Calculated properties

## Ge(100)-(2×1):Cl (one Cl per dimer atom) with 18.8 O per nm² adsorbed, 1.28 nm² cell
r²SCAN+rVV10 results
remark: a rebuilt layer, which a real surface needn't reach; from a provisional projection
average O-Ge ICOHP for added O bonded to 2 Ge (at least one of them more than 0.6 Å above the O): -7.51 eV
average order of the O–Ge bonds as given by ICOBI for introduced oxygen (coordinated by 2 Ge, at least one exceeding its height by more than 0.6 Å): 0.77